Formula, Symmetry, Theory, Result
Rb2FeF5, #62, r²SCAN+U, elastic constant (C44) 22.2 GPa; elastic constant (C55) 19.9 GPa; elastic constant (C66) 19.4 GPa
ordered Ba0.5Sr0.5AlGe, #164, r²SCAN, wavelength (dip in reflectance) 740 nm; reflectance (dip in reflectance) 29 %
Ba5Mg, #65, r²SCAN, energy of formation 0.0 eV per atom
LaNb2O6, C2/m, r²SCAN, shear modulus 61.0 GPa; Young's modulus 159 GPa; Poisson ratio 0.30; density 5.45 g/cm³; hydrostatic bulk modulus 125 GPa; universal anisotropy index 2.1